First-principles data

cubic HfO$_{2}$(110) grown on cubic InAs(110) was studied in r²SCAN+rVV10, where its work of separation equals 0.93 J/m², its shortest distance across equals 2.03 Å and its interface dipole equals -1.31 eV.

Within r²SCAN+rVV10, trigonal Ge$_{2}$Sb$_{2}$Te$_{5}$(0001) grown on cubic SrO(100) is found to have a work of separation of 0.34 J/m², a shortest distance across of 3.50 Å and an interface dipole of 0.65 eV.

rhombohedral Fe$_{2}$O$_{3}$(0001) grown on corundum-type Cr$_{2}$O$_{3}$(0001) was studied in r²SCAN+rVV10, where its work of separation equals 3.59 J/m², its shortest distance across equals 2.04 Å and its interface dipole equals -0.91 eV.

cubic CaTe(100) grown on orthorhombic YF$_{3}$(010) was studied in r²SCAN+rVV10, where its work of separation equals 0.39 J/m², its shortest distance across equals 2.34 Å and its interface dipole equals -0.04 eV.